First-principles data

Task: estimate the r2SCAN+rVV10 result for F-43m BeSe(110) on Fm-3m ZrO2(110), fit 3.
Answer: work of separation 1.27 J/m², shortest distance across 1.56 Å and interface dipole 3.12 eV

Q: What does r2SCAN+rVV10 give for P63/mmc Be(10-11) on P6/mmm HfB2(10-11), fit 4?
A: The work of separation is 3.24 J/m², the shortest distance across is 1.95 Å and the contact potential is 0.807 eV.

Task: estimate the r2SCAN+rVV10 with HSE06 band edges result for Fm-3m Au(110) on I4/mmm Pr2O2Te(103) (remark: this method failed a lab check: a barrier's change between two metals on one substrate; 4f levels left out).
Answer: electron barrier 1.07 eV and hole barrier 1.18 eV

Task: estimate the HSE06 + SOC result for GaAs/In0.25Al0.75P on In0.25Al0.75P(001).
Answer: electron barrier from the first layer into the second -0.168 eV, hole barrier from the first layer into the second 0.977 eV, calculated first layer's gap 1.39 eV and calculated second layer's gap 2.20 eV